Calculations on Ga5N4Sb (R3m, No. 160) (biaxial ε∥ = +1%, (0001) plane) with GFN1-xTB (tight binding) yield an E_strained − E_unstrained of 1.755 meV/atom and an avg. in-plane stress (+ = tension) of 1.806 GPa.
Calculations on Ni7Si (Fm-3m, No. 225) (uniaxial [111] strain of +1.2%) with SevenNet-l3i5 (machine-learned potential) yield an E_strained − E_unstrained of 1.290 meV/atom and a tension-positive uniaxial stress of 3.198 GPa.
With MACE-MPA-0 (machine-learned potential), we obtain for Fe2Si (P-3m1, No. 164) (+1% biaxial strain parallel to (0001), zero out-of-plane strain) an E_strained − E_unstrained of 3.512 meV/atom and an avg. in-plane stress (+ = tension) of 4.966 GPa.
Calculations on Ba2IrCuO6 (I4/m, No. 87) (biaxial ε∥ = +3%, (100) plane) with MACE-MPA-0 (machine-learned potential) yield an E_strained − E_unstrained of 10.54 meV/atom and an avg. in-plane stress (+ = tension) of 3.802 GPa.
Calculations on NaAgZnSnS4 (I-4, No. 82) (biaxial ε∥ = +3%, (100) plane) with PBEsol yield an E_strained − E_unstrained of 5.226 meV/atom and an avg. in-plane stress (+ = tension) of 1.206 GPa.
Calculations on AgCO3 (R-3c, No. 167) (biaxial ε∥ = +3%, (0001) plane) with CHGNet 0.3.0 (machine-learned potential) yield an E_strained − E_unstrained of 4.330 meV/atom and an avg. in-plane stress (+ = tension) of 2.273 GPa.
Calculations on Zn4S2SeTe (P3m1) (-1% uniaxial strain along [0001]) with Stillinger-Weber (force field) yield an E_strained − E_unstrained of 0.730 meV/atom and a tension-positive uniaxial stress of -1.020 GPa.
Calculations on MoSiGe (P3212, No. 153) (biaxial ε∥ = +1.5%, (11-20) plane) with r2SCAN yield an E_strained − E_unstrained of 8.627 meV/atom and an avg. in-plane stress (+ = tension) of 6.404 GPa.
Calculations on Ge2S3H2 (R-3) (+0.75% biaxial strain in the (0001) plane) with r2SCAN+D3(BJ) yield an E_strained − E_unstrained of 0.049 meV/atom and an avg. in-plane stress (+ = tension) of 0.153 GPa.
Calculations on Ca3Ag4In2 (C2/m, No. 12) (uniaxial [100] strain of -2.4%) with SevenNet-l3i5 (machine-learned potential) yield an E_strained − E_unstrained of 1.799 meV/atom and a tension-positive uniaxial stress of -0.977 GPa.
With LDA, we obtain for CsSbTe2 (R3m, No. 160) (sheared by +1.2% between the [0001] and [11-20] axes) an E_strained − E_unstrained of 0.360 meV/atom and a shear stress σs of 0.257 GPa.
Calculations on MgV5O12 (C2, No. 5) (uniaxial [100] strain of -2%) with MACE-MPA-0 (machine-learned potential) yield an E_strained − E_unstrained of 0.979 meV/atom and a tension-positive uniaxial stress of -1.119 GPa.
With GFN1-xTB (tight binding), we obtain for ramsdellite TiO2 (Pnma, No. 62) (+2.4% axial strain along [001] at fixed cross-section) an E_strained − E_unstrained of 2.211 meV/atom and a tension-positive uniaxial stress of 2.913 GPa.
Calculations on B1 YN (uniaxial [001] strain of +1.5%) with TM yield an E_strained − E_unstrained of 2.854 meV/atom and a tension-positive uniaxial stress of 4.269 GPa.
With PET-MAD-S 1.6 (machine-learned potential), we obtain for orthorhombic Ti3Sn (biaxial ε∥ = -4.5%, (001) plane) an E_strained − E_unstrained of 55.95 meV/atom and an avg. in-plane stress (+ = tension) of -11.91 GPa.
Calculations on FeSi-type RuSi (P213, No. 198) (uniaxial [110] strain of +2.4%) with PET-OMAD-S (machine-learned potential) yield an E_strained − E_unstrained of 5.258 meV/atom and a tension-positive uniaxial stress of 5.500 GPa.
Calculations on C8H12N4 (P-1, No. 2) (uniaxial [001] strain of +1.2%) with rVV10 yield an E_strained − E_unstrained of 0.064 meV/atom and a tension-positive uniaxial stress of 0.184 GPa.
With HSE12s, we obtain for FePt3 (I4/mmm) (+1.5% biaxial strain in the (001) plane) (remark: doubtful) an E_strained − E_unstrained of 5.768 meV/atom and an avg. in-plane stress (+ = tension) of 4.062 GPa.
With LDA, we obtain for ordered Sn0.75Ge0.25Se (R3m, No. 160) (uniaxial [0001] strain of +1%) an E_strained − E_unstrained of 0.254 meV/atom and a tension-positive uniaxial stress of 0.323 GPa.
With rSCAN, we obtain for MnGaGe (P4/nmm, No. 129) (biaxial ε∥ = +3.6%, (001) plane) (remark: doubtful) an E_strained − E_unstrained of 1.942 meV/atom and an avg. in-plane stress (+ = tension) of 1.586 GPa.
With PBEsol+U, we obtain for cubic Cu3N (sheared by +5.4% between the [001] and [110] axes) an E_strained − E_unstrained of 2.140 meV/atom and a shear stress σs of 0.922 GPa.
Calculations on Pb5SnSe6 (P-3m1) (+1% uniaxial strain along [0001]) with PET-OMAD-S (machine-learned potential) yield an E_strained − E_unstrained of 0.275 meV/atom and a tension-positive uniaxial stress of 0.304 GPa.
With PET-MAD-S 1.6 (machine-learned potential), we obtain for Ni2AgSn6 (C2/m, No. 12) (biaxial ε∥ = +0.75%, (001) plane) an E_strained − E_unstrained of 0.523 meV/atom and an avg. in-plane stress (+ = tension) of 0.517 GPa.
Calculations on Sc8BiSbTe6 (Fmm2, No. 42) (uniaxial [010] strain of -1%) with SevenNet-0 (machine-learned potential) yield an E_strained − E_unstrained of 0.481 meV/atom and a tension-positive uniaxial stress of -0.587 GPa.